Calculated properties

Within r2SCAN, Pd3Ag2Ga [Cmmm] is found to have a plasma frequency of 5.45 eV, a rms Fermi velocity of 8.35 ×10⁵ m/s, a resistivity times mean free path of 14.7 ×10⁻¹⁶ Ω m², a lowest plasma frequency of 4.55 eV, a highest plasma frequency of 6.31 eV and a resistivity times mean free path along best axis of 11.7 ×10⁻¹⁶ Ω m².